First-principles data

At the DFT (r2SCAN) level, Fe5RhPt2 (space group P3m1) shows a ΔH$_f$ of 0.00 eV/atom.
According to vdW-DF3-opt1, ordered Hf$_{1.5}$Ti$_{0.5}$BiAs (space group No. 164) (P-3m1 order with 50% unlike pairs) (remark: doubtful: it includes the strain energy of another functional's geometry) has a ΔH$_f$ of -0.67 eV/atom.
At the DFT (r2SCAN) level, Al$_6$Ni$_5$ (space group No. 71) shows a ΔH$_f$ of -0.64 eV/atom.
According to HSE06+D3(BJ), C$_{16}$H$_{22}$O$_8$ (space group No. 2) has a ΔH$_f$ of -0.41 eV/atom.
According to rSCAN, MgP$_2$O$_6$ (magnesium metaphosphate) (space group No. 162) has a ΔH$_f$ of -2.47 eV/atom.
At the DFT (LDA) level, Ag$_3$MnTi$_4$ (space group No. 123) (remark: doubtful) shows a ΔH$_f$ of -0.09 eV/atom.
At the SevenNet-0 (machine-learned potential) level, Au$_3$F$_3$O$_3$Te (space group No. 146) (remark: doubtful: it relaxed to a cell whose proportions differ from the given one's by over 8%) shows a ΔH$_f$ of -0.65 eV/atom.
According to DFT (PBEsol), HfMgO$_6$Pb$_2$ (space group No. 216) has a ΔH$_f$ of -1.72 eV/atom.
At the PET-MAD-S 1.6 (machine-learned potential) level, C$_7$Ge$_8$Sn (space group No. 156) (remark: doubtful: it includes the strain energy of another functional's geometry) shows a ΔH$_f$ of 0.78 eV/atom.
At the hybrid DFT (HSE06) level, Ba3Ga2O6 (space group I4/mmm) (remark: doubtful: it includes the strain energy of another functional's geometry) shows a ΔH$_f$ of -2.41 eV/atom.
According to LAK, CaF$_6$Sn (space group No. 225) (remark: doubtful: it includes the strain energy of another functional's geometry) has a ΔH$_f$ of -3.41 eV/atom.
According to hybrid DFT (HSE06), Ni$_6$Pd$_3$Pt (space group No. 8) (Cm order with 36% unlike pairs) (remark: doubtful: it includes the strain energy of another functional's geometry) has a ΔH$_f$ of -0.25 eV/atom.
At the DFT (LDA) level, MoS$_2$SnTe$_2$ (space group No. 164) shows a ΔH$_f$ of -0.33 eV/atom.
At the AM05 level, BLaPt$_3$ (space group No. 99) shows a ΔH$_f$ of -0.88 eV/atom.
Measurements on Ni3Sn (LT, P63/mmc) find a formation enthalpy of -99.6 kJ/mol (298 K, nominal composition Ni0.74Sn0.26, tin solution calorimetry). At the PET-OMat-S (machine-learned potential) level, Ni$_3$Sn (space group No. 139) shows a ΔH$_f$ of -0.16 eV/atom.
At the DFT (PBEsol) level, ordered In$_{0.6}$Al$_{0.4}$Sb (space group No. 12) shows a ΔH$_f$ of 0.01 eV/atom.
At the PET-MAD-S 1.6 (machine-learned potential) level, Ca$_2$InLaSi (space group No. 107) shows a ΔH$_f$ of -0.46 eV/atom.
At the SevenNet-0 (machine-learned potential) level, Ge$_2$PbRb$_2$Te$_4$ (space group No. 12) shows a ΔH$_f$ of -0.53 eV/atom.
At the DFT (PBEsol) level, C$_5$Hf$_2$Nb$_2$W (space group No. 160) (R3m order with 10% unlike pairs) shows a ΔH$_f$ of -0.63 eV/atom.
According to hybrid DFT (HSE06), WIr2Co (space group Cmcm) (remark: doubtful: it includes the strain energy of another functional's geometry) has a ΔH$_f$ of -0.09 eV/atom.
At the r²SCAN+SOC level, Ga$_4$MoTiV (space group No. 119) shows a ΔH$_f$ of -0.30 eV/atom.
At the DFT (PBEsol) level, ordered SrSn$_{0.75}$Si$_{0.25}$ (space group No. 25) shows a ΔH$_f$ of -0.65 eV/atom.
According to hybrid DFT (HSE06), CuIn3Sb2Se2 (space group P-4m2) (remark: doubtful: it includes the strain energy of another functional's geometry) has a ΔH$_f$ of -0.36 eV/atom.
According to rSCAN, Br$_2$Cl$_4$HfRb$_2$ (space group No. 12) (remark: doubtful: it includes the strain energy of another functional's geometry) has a ΔH$_f$ of -2.17 eV/atom.